Calculated properties

DFT-r2SCAN gives the (211) surface plane of Be8Ge8P15N (space group P1, #1) (remark: may be polar) a surface energy of 1.16 J/m2. DFT-r2SCAN gives the (010) surface of Zn2OH(OH) (space group Pmn21) a surface energy of 0.51 J/m2. DFT-PBEsol predicts that the (170) surface plane of VPtB3 (space group Cmcm, #63) has a surface energy of 1.56 J/m2. DFT-r2SCAN gives the (110) surface plane of β-bismuth oxide a surface energy of 0.40 J/m2. DFT-r2SCAN gives the (101) surface plane of Li2BaSnSe4 (space group I-42m, #121) a surface energy of 0.48 J/m2. r2SCAN+rVV10 gives the (110) surface plane of antifluorite rubidium selenide a surface energy of 0.28 J/m2. DFT-r2SCAN gives the (001) surface plane of K2Y2Sc10Ge3S12 (space group C2/m, #12) a surface energy of 0.34 J/m2. DFT-r2SCAN predicts that the (100) surface plane of NaSr7Ir4Ta4O24 (space group P1, #1) has a surface energy of 1.38 J/m2. r2SCAN+rVV10 predicts that the (10-13) surface plane of KXe34F (space group P-6m2, #187) has a surface energy of 0.07 J/m2. DFT-r2SCAN gives the (001) surface plane of ZnBeScAlO5 (space group Pbam, #55) a surface energy of 1.38 J/m2. DFT-r2SCAN predicts that the (10-13) surface plane of theta-dinickel silicide (space group P6_3/mmc, #194) (non-spin-polarized) has a surface energy of 1.99 J/m2. r2SCAN+rVV10 gives the (10-10) surface plane of wurtzite aluminum nitride a surface energy of 2.62 J/m2. DFT-r2SCAN predicts that the (0001) surface plane of BaScHf3Ta2Sb3S18 (space group P321, #150) has a surface energy of 0.13 J/m2. DFT-r2SCAN gives the (01-1) surface plane of La8PtTa6MoO32 (space group P1, #1) (remark: may be polar) a surface energy of 1.22 J/m2. DFT-r2SCAN predicts that the (110) surface plane of MgWRuOs (space group F-43m, #216) has a surface energy of 2.76 J/m2. DFT-r2SCAN predicts that the (011) surface plane of Hf3AlN (space group Cmcm, #63) has a surface energy of 2.14 J/m2.